Simulation summary

Q: What does vdW-DF2 give for a neutral barium vacancy defect in Ba$_{2}$Au (I4/mmm, #139) (27-atom host supercell, Ba-rich regime) (remark: doubtful: it includes the strain energy of another functional's geometry)?
A: The formation energy E$_{f}$ is 0.8 eV.

Task: estimate the PBEsol result for the (100) surface of NbMoN (P4/nmm) (9.2 Å film).
Answer: calculated band gap 0.0 eV

Task: estimate the r2SCAN+D3(BJ)-ATM result for an IrP$_{2}$(010) slab (P2$_{1}$/c, #14) (d$_{slab}$ = 8.7 Å).
Answer: specific surface energy 2.1 J/m²

Task: estimate the GW (G0W0@r2SCAN) result for ordered Cd$_{0.25}$Zn$_{0.75}$Te (Pmm2, #25).
Answer: calculated widest DOS gap near the Fermi level E$_{F}$ 2.026 eV and calculated HOMO-LUMO energy gap ΔE$_{HL}$ 2.026 eV